## tetragonal Ru2AlP [P4/mmm]
r²SCAN results
unscreened plasma frequency: 5.53 eV
Fermi velocity v_F (rms): 9.53 ×10⁵ m/s
bulk resistivity × electron mean free path: 15.9 ×10⁻¹⁶ Ω m²
minimum plasma frequency: 4.54 eV
largest principal value of ω_p: 5.96 eV
best-axis ρλ: 13.5 ×10⁻¹⁶ Ω m²

## TaNi4Pt [F-43m]
r²SCAN results
unscreened plasma frequency: 3.28 eV
Fermi velocity v_F (rms): 3.02 ×10⁵ m/s
bulk resistivity × electron mean free path: 14.7 ×10⁻¹⁶ Ω m²
charge-current spin polarization P_j: -24 %

## monoclinic LiU2PuS4 [P2/m]
r²SCAN results
unscreened plasma frequency: 1.38 eV
Fermi velocity v_F (rms): 2.07 ×10⁵ m/s
bulk resistivity × electron mean free path: 57.6 ×10⁻¹⁶ Ω m²
minimum plasma frequency: 0.61 eV
largest principal value of ω_p: 1.86 eV
best-axis ρλ: 30.7 ×10⁻¹⁶ Ω m²

## tetragonal Pd5Pt4Ga4 [I4/m]
r²SCAN results
unscreened plasma frequency: 4.44 eV
Fermi velocity v_F (rms): 5.56 ×10⁵ m/s
bulk resistivity × electron mean free path: 15.4 ×10⁻¹⁶ Ω m²
minimum plasma frequency: 4.38 eV
largest principal value of ω_p: 4.55 eV
best-axis ρλ: 13.6 ×10⁻¹⁶ Ω m²

## orthorhombic La2Mg4IrCu [Amm2]
r²SCAN results
unscreened plasma frequency: 2.88 eV
Fermi velocity v_F (rms): 3.85 ×10⁵ m/s
bulk resistivity × electron mean free path: 25.0 ×10⁻¹⁶ Ω m²
minimum plasma frequency: 1.77 eV
largest principal value of ω_p: 4.00 eV
best-axis ρλ: 13.8 ×10⁻¹⁶ Ω m²

## orthorhombic CaFeRh [Imma]
r²SCAN results
unscreened plasma frequency: 2.68 eV
Fermi velocity v_F (rms): 2.51 ×10⁵ m/s
bulk resistivity × electron mean free path: 19.4 ×10⁻¹⁶ Ω m²
minimum plasma frequency: 2.40 eV
largest principal value of ω_p: 3.05 eV
best-axis ρλ: 13.9 ×10⁻¹⁶ Ω m²

## MgPt3Si [Cm]
r²SCAN results
unscreened plasma frequency: 3.43 eV
Fermi velocity v_F (rms): 5.26 ×10⁵ m/s
bulk resistivity × electron mean free path: 23.4 ×10⁻¹⁶ Ω m²
minimum plasma frequency: 3.02 eV
largest principal value of ω_p: 3.80 eV
best-axis ρλ: 19.5 ×10⁻¹⁶ Ω m²

## tetragonal V5Ni4Pt [P4/mmm]
r²SCAN results
unscreened plasma frequency: 3.93 eV
Fermi velocity v_F (rms): 3.06 ×10⁵ m/s
bulk resistivity × electron mean free path: 10.8 ×10⁻¹⁶ Ω m²
minimum plasma frequency: 3.77 eV
largest principal value of ω_p: 4.21 eV
best-axis ρλ: 9.71 ×10⁻¹⁶ Ω m²

## tetragonal MnIr5Ga4 [P4/mmm]
r²SCAN results
unscreened plasma frequency: 3.77 eV
Fermi velocity v_F (rms): 6.69 ×10⁵ m/s
bulk resistivity × electron mean free path: 26.0 ×10⁻¹⁶ Ω m²
minimum plasma frequency: 1.34 eV
largest principal value of ω_p: 4.52 eV
best-axis ρλ: 18.2 ×10⁻¹⁶ Ω m²

## Mg2Zn3Ga3 [Pmmm]
r²SCAN results
unscreened plasma frequency: 9.45 eV
Fermi velocity v_F (rms): 13.7 ×10⁵ m/s
bulk resistivity × electron mean free path: 7.88 ×10⁻¹⁶ Ω m²
minimum plasma frequency: 9.35 eV
largest principal value of ω_p: 9.58 eV
best-axis ρλ: 7.70 ×10⁻¹⁶ Ω m²

## tetragonal V2MnCoIr2Ga2 [P-4m2]
r²SCAN results
unscreened plasma frequency: 3.11 eV
Fermi velocity v_F (rms): 3.13 ×10⁵ m/s
bulk resistivity × electron mean free path: 16.6 ×10⁻¹⁶ Ω m²
minimum plasma frequency: 2.91 eV
largest principal value of ω_p: 3.21 eV
best-axis ρλ: 15.2 ×10⁻¹⁶ Ω m²

## orthorhombic Ba2Ir3Al9 [Cmcm]
r²SCAN results
unscreened plasma frequency: 3.00 eV
Fermi velocity v_F (rms): 4.96 ×10⁵ m/s
bulk resistivity × electron mean free path: 28.4 ×10⁻¹⁶ Ω m²
minimum plasma frequency: 1.18 eV
largest principal value of ω_p: 3.61 eV
best-axis ρλ: 19.5 ×10⁻¹⁶ Ω m²